DFT results

C13H13FO4S (P-1) was studied in r2SCAN+rVV10, where its field gradient Vzz (S) equals -20.4 ×10²¹ V/m², its field gradient's asymmetry (S) equals 0.23, its quadrupole coupling size (S) equals 34.2 MHz, its highest NQR line (S) equals 17.3 MHz, its field gradient Vzz (F) equals 27.4 ×10²¹ V/m² and its field gradient's asymmetry (F) equals 0.16.
Zn3SnSb3 (R-3) was studied in r2SCAN+rVV10, where its field gradient Vzz (Sb) equals 4.91 ×10²¹ V/m², its field gradient's asymmetry (Sb) equals 0.73, its quadrupole coupling size (Sb) equals 64.4 MHz and its highest NQR line (Sb) equals 17.8 MHz.
F5GeMnNa (C2/c, no. 15) was studied in r2SCAN+U, where its field gradient Vzz (Na) equals 1.84 ×10²¹ V/m², its field gradient's asymmetry (Na) equals 0.35, its quadrupole coupling size (Na) equals 4.63 MHz, its highest NQR line (Na) equals 2.36 MHz, its field gradient Vzz (Mn) equals -2.79 ×10²¹ V/m² and its field gradient's asymmetry (Mn) equals 0.35.
Within r2SCAN+U, CrDyO3 (Pnma, no. 62) is found to have a field gradient Vzz (Cr) of 0.87 ×10²¹ V/m², a field gradient's asymmetry (Cr) of 0.68, a quadrupole coupling size (Cr) of 3.16 MHz and a highest NQR line (Cr) of 1.70 MHz.
BCl2O3RbZn2 (R32, no. 155) was studied in DFT (r2SCAN), where its field gradient Vzz (Rb) equals 1.71 ×10²¹ V/m², its field gradient's asymmetry (Rb) equals 0.00, its quadrupole coupling size (Rb) equals 5.54 MHz, its highest NQR line (Rb) equals 2.77 MHz, its field gradient Vzz (Zn) equals 0.80 ×10²¹ V/m² and its field gradient's asymmetry (Zn) equals 0.00.
Within DFT (r2SCAN), Ba5In2Sb (I4/mcm, no. 140) is found to have a field gradient Vzz (In) of 5.84 ×10²¹ V/m², a field gradient's asymmetry (In) of 0.32, a quadrupole coupling size (In) of 109 MHz, a highest NQR line (In) of 18.0 MHz, a field gradient Vzz (Sb) of 3.17 ×10²¹ V/m² and a field gradient's asymmetry (Sb) of 0.00.
Ag2La5Ru2 (Cmce, no. 64) was studied in DFT (r2SCAN), where its field gradient Vzz (Ru) equals 3.05 ×10²¹ V/m², its field gradient's asymmetry (Ru) equals 0.95, its quadrupole coupling size (Ru) equals 33.9 MHz, its highest NQR line (Ru) equals 9.04 MHz, its field gradient Vzz (Ag) equals 2.67 ×10²¹ V/m² and its field gradient's asymmetry (Ag) equals 0.77.
AgPRhSr (P4/nmm, no. 129) was studied in DFT (r2SCAN), where its field gradient Vzz (Sr) equals -5.42 ×10²¹ V/m², its field gradient's asymmetry (Sr) equals 0.00, its quadrupole coupling size (Sr) equals 40.0 MHz, its highest NQR line (Sr) equals 6.66 MHz, its field gradient Vzz (Rh) equals -1.26 ×10²¹ V/m² and its field gradient's asymmetry (Rh) equals 0.00.
Within DFT (r2SCAN), ErPtAs (P63/mmc) is found to have a field gradient Vzz (As) of -9.17 ×10²¹ V/m², a field gradient's asymmetry (As) of 0.00, a quadrupole coupling size (As) of 69.0 MHz and a highest NQR line (As) of 34.5 MHz.
Within DFT (r2SCAN), Sr2YZn6 (P6/mmm, no. 191) is found to have a field gradient Vzz (Zn) of 6.69 ×10²¹ V/m², a field gradient's asymmetry (Zn) of 0.27, a quadrupole coupling size (Zn) of 19.7 MHz and a highest NQR line (Zn) of 5.84 MHz.
Within r2SCAN+rVV10, CsAtF (I4/mmm) is found to have a field gradient Vzz (F) of 3.66 ×10²¹ V/m² and a field gradient's asymmetry (F) of 0.00.
Sn2OClF (Cmme) was studied in DFT (r2SCAN), where its field gradient Vzz (Sn) equals -19.8 ×10²¹ V/m², its field gradient's asymmetry (Sn) equals 0.56, its field gradient Vzz (O) equals -0.77 ×10²¹ V/m², its field gradient's asymmetry (O) equals 0.30, its quadrupole coupling size (O) equals 0.476 MHz and its highest NQR line (O) equals 0.140 MHz.
Within r2SCAN+rVV10, AcBr6SrTl (P-31c, no. 163) is found to have a field gradient Vzz (Tl) of 3.37 ×10²¹ V/m², a field gradient's asymmetry (Tl) of 0.00, a field gradient Vzz (Sr) of 1.14 ×10²¹ V/m², a field gradient's asymmetry (Sr) of 0.00, a quadrupole coupling size (Sr) of 8.41 MHz and a highest NQR line (Sr) of 1.40 MHz.
Within DFT (r2SCAN), CV2 (Pbcn, no. 60) is found to have a field gradient Vzz (V) of -5.04 ×10²¹ V/m², a field gradient's asymmetry (V) of 0.67, a quadrupole coupling size (V) of 6.34 MHz, a highest NQR line (V) of 1.29 MHz, a field gradient Vzz (C) of -0.30 ×10²¹ V/m² and a field gradient's asymmetry (C) of 0.52.
Pt9V2Zn (P4/mmm, no. 123) was studied in DFT (r2SCAN), where its field gradient Vzz (V) equals -2.83 ×10²¹ V/m², its field gradient's asymmetry (V) equals 0.00, its quadrupole coupling size (V) equals 3.55 MHz, its highest NQR line (V) equals 0.762 MHz, its field gradient Vzz (Zn) equals 0.93 ×10²¹ V/m² and its field gradient's asymmetry (Zn) equals 0.00.
Within DFT (r2SCAN), CuGa2GeY2 (P-6m2, no. 187) is found to have a field gradient Vzz (Ge) of 0.59 ×10²¹ V/m², a field gradient's asymmetry (Ge) of 0.00, a quadrupole coupling size (Ge) of 2.78 MHz and a highest NQR line (Ge) of 0.463 MHz.
F7Fr3Nb (Cm, no. 8) was studied in DFT (r2SCAN), where its field gradient Vzz (Nb) equals -18.1 ×10²¹ V/m², its field gradient's asymmetry (Nb) equals 0.05, its quadrupole coupling size (Nb) equals 140 MHz and its highest NQR line (Nb) equals 23.3 MHz.
maricite NaNiO4P (Pnma, no. 62) was studied in r2SCAN+U, where its field gradient Vzz (Na) equals -1.31 ×10²¹ V/m², its field gradient's asymmetry (Na) equals 0.83, its quadrupole coupling size (Na) equals 3.31 MHz, its highest NQR line (Na) equals 1.83 MHz, its field gradient Vzz (Ni) equals -8.29 ×10²¹ V/m² and its field gradient's asymmetry (Ni) equals 0.98.
Within r2SCAN+rVV10, Ti2Te3Se (Pm) is found to have a field gradient Vzz (Se) of 2.47 ×10²¹ V/m² and a field gradient's asymmetry (Se) of 0.58.
Within DFT (r2SCAN), Ca2ZnCrN4 (Pmn21) is found to have a field gradient Vzz (Ca) of 3.53 ×10²¹ V/m², a field gradient's asymmetry (Ca) of 0.78, a quadrupole coupling size (Ca) of 3.49 MHz, a highest NQR line (Ca) of 0.698 MHz, a field gradient Vzz (Zn) of -4.84 ×10²¹ V/m² and a field gradient's asymmetry (Zn) of 0.85.
Within DFT (r2SCAN), YGeSb (Cmcm) is found to have a field gradient Vzz (Sb) of -31.9 ×10²¹ V/m², a field gradient's asymmetry (Sb) of 0.18, a quadrupole coupling size (Sb) of 419 MHz and a highest NQR line (Sb) of 125 MHz.
Within DFT (r2SCAN), GeMn3Ta2 (P6_3/mmc, no. 194) is found to have a field gradient Vzz (Ta) of -4.83 ×10²¹ V/m², a field gradient's asymmetry (Ta) of 0.00, a quadrupole coupling size (Ta) of 370 MHz, a highest NQR line (Ta) of 79.3 MHz, a field gradient Vzz (Mn) of -3.68 ×10²¹ V/m² and a field gradient's asymmetry (Mn) of 0.87.
Within r2SCAN+rVV10, CuRbTe3V (P2_1/m, no. 11) is found to have a field gradient Vzz (Rb) of -3.22 ×10²¹ V/m², a field gradient's asymmetry (Rb) of 0.28, a quadrupole coupling size (Rb) of 10.4 MHz, a highest NQR line (Rb) of 5.26 MHz, a field gradient Vzz (Cu) of -1.16 ×10²¹ V/m² and a field gradient's asymmetry (Cu) of 0.47.
Within DFT (r2SCAN), Bi2Ti3 (R-3m, no. 166) is found to have a field gradient Vzz (Ti) of -5.05 ×10²¹ V/m², a field gradient's asymmetry (Ti) of 0.07, a quadrupole coupling size (Ti) of 30.2 MHz and a highest NQR line (Ti) of 6.46 MHz.